DFT results

melt-quenched amorphous Hf22Nb5.5Si4.9O67.6 / r²SCAN+rVV10 (remark: a learned potential made the glass) / harmonic heat capacity (100 K): 0.133 J/(g K) / harmonic heat capacity (150 K): 0.198 J/(g K) / harmonic heat capacity (200 K): 0.251 J/(g K) / harmonic heat capacity (250 K): 0.291 J/(g K) / harmonic heat capacity (300 K): 0.321 J/(g K) / harmonic heat capacity (400 K): 0.361 J/(g K)
amorphous Al39La37Mg24 oxide / r²SCAN+rVV10 (remark: a learned potential made the glass) / harmonic heat capacity (100 K): 0.199 J/(g K) / harmonic heat capacity (150 K): 0.303 J/(g K) / harmonic heat capacity (200 K): 0.383 J/(g K) / harmonic heat capacity (250 K): 0.444 J/(g K) / harmonic heat capacity (300 K): 0.489 J/(g K) / harmonic heat capacity (400 K): 0.548 J/(g K)
melt-quenched amorphous Si23B18.8O26.2N32 / r²SCAN+rVV10 (remark: a learned potential made the glass) / harmonic heat capacity (100 K): 0.215 J/(g K) / harmonic heat capacity (150 K): 0.372 J/(g K) / harmonic heat capacity (200 K): 0.518 J/(g K) / harmonic heat capacity (250 K): 0.648 J/(g K) / harmonic heat capacity (300 K): 0.761 J/(g K) / harmonic heat capacity (400 K): 0.941 J/(g K)
melt-quenched amorphous Ta26.6Zr2.3O71.1 / r²SCAN+rVV10 (remark: a learned potential made the glass) / harmonic heat capacity (100 K): 0.129 J/(g K) / harmonic heat capacity (150 K): 0.190 J/(g K) / harmonic heat capacity (200 K): 0.237 J/(g K) / harmonic heat capacity (250 K): 0.272 J/(g K) / harmonic heat capacity (300 K): 0.299 J/(g K) / harmonic heat capacity (400 K): 0.335 J/(g K)